First-principles data

Within ωB97M-V//r2SCAN+rVV10 with a CCSD(T) cluster correction, the reaction GeH4(g) + H* → GeH3* + H2(g) (exchange with a surface group; the molecule's Ge atom gives one of its own H atoms to the leaving group, and takes the surface's) at a surface Si atom at a step's edge on stepped Si(001)-2x1:H surface, SB steps, no rebonding at the edge (surface cell area 4.73 nm²) (remark: not checked against measurements; the saddle covers only part of the step) is found to have an activation barrier (from the adsorbed state) of 2.22 eV, a transition-state energy (relative to the separated reactants) of 1.96 eV, a reverse barrier (from the adsorbed products) of 2.17 eV and an overall barrier (largest rise from any state to a later one, desorption included) of 2.22 eV.
The reaction O-H* + SiPh(OMe)3 → O-Si(OMe)3* + C6H6 (first ligand exchange) on α-cristobalite SiO<sub>2</sub>(101) with single silanols (one OH per surface Si) at 4.9 per nm² (surface cell area 1.63 nm²) was studied in RPBE//r2SCAN+rVV10 (remark: r2SCAN+rVV10 missed its lab check on barriers), where its activation barrier (from the adsorbed state) equals 1.98 eV, its transition-state energy (relative to the separated reactants) equals 2.08 eV, its reverse barrier (from the adsorbed products) equals 2.73 eV and its overall barrier (largest rise from any state to a later one, desorption included) equals 2.08 eV.
Within RPBE//r2SCAN+rVV10, the reaction SiH2Cl2(g) → SiHCl2* + H* (dissociative adsorption; SiHCl2 goes to the Ge atom and H to the Si atom) at the two atoms of one dimer (bare Si and bare Ge) on hydrogen-passivated (2×1) reconstruction of the silicon (001) surface, outside the reaction site (surface cell area 2.36 nm²) (remark: r2SCAN+rVV10 missed its lab check on barriers) is found to have an activation barrier (from the adsorbed state) of 0.32 eV, a transition-state energy (relative to the separated reactants) of 0.47 eV, a reverse barrier of 1.84 eV and an overall barrier (largest rise from any state to a later one) of 0.47 eV.
Within optB88-vdW//r2SCAN+rVV10, the reaction HfI4 → HfI3* + I* on amorphous Si3N4 with 4.3 NH2 and 4.3 NH per nm² (1.16 nm² cell) (remark: r2SCAN+rVV10 missed its lab check on barriers; includes a surface proton's move; its edge-sharing tetrahedra may be unusually reactive; one patch of a glass that a learned potential made; the saddle may be that of another motion; the slab has a lower form) is found to have an activation barrier (from the adsorbed state) of 1.67 eV.